DFT results

| Crystal | Symmetry | Case | Theory | Result |
|---|---|---|---|---|
| LuZnPO | R-3m, rhombohedral | T = 300 K | DFT (r2SCAN) | κL 6.3 W/(m K); isotopically pure lattice thermal conductivity 6.4 W/(m K); κL at 100 nm grain size 3.9 W/(m K); lattice thermal diffusivity 2.7 mm²/s; CV 2.30 MJ/(m³ K); mode-heat-capacity-weighted average anharmonic linewidth as a percentage of frequency 2.0 |
| YMgIn | P-62m, hexagonal | - | DFT (r2SCAN) | max. phonon frequency 285 1/cm; arithmetic mean of the phonon frequencies 146 1/cm; Debye temperature from the mean phonon frequency 280 K; widest phononic band gap 31 1/cm; ZPVE 27.2 meV per atom; constant-volume specific heat (Cv, 298 K) 0.313 J g⁻¹ K⁻¹ |
| Ba2YInS5 | Cmc2_1, orthorhombic | conduction electrons | HSE06 with spin–orbit coupling | thermoelectric power (TEP) at room temperature with doping of 1e+18 per cubic centimetre -360 μV/K; thermoelectric power (TEP) at room temperature with doping of 1e+19 per cubic centimetre -176 μV/K; thermoelectric power (TEP) at room temperature with doping of 1e+20 per cubic centimetre -61 μV/K |
| Ba4InSbO8 | Cmmm, orthorhombic | - | DFT (r2SCAN) | r.m.s. amplitude of vibration of antimony parallel to the a axis at 298 K 0.056 Å; square root of the b-axis mean-square displacement of Sb at 298 K 0.064 Å; √⟨u_c²⟩ of Sb at 298 K 0.056 Å; r.m.s. amplitude of vibration of oxygen parallel to the a axis at 298 K 0.101 Å; square root of the b-axis mean-square displacement of O at 298 K 0.095 Å; √⟨u_c²⟩ of O at 298 K 0.103 Å |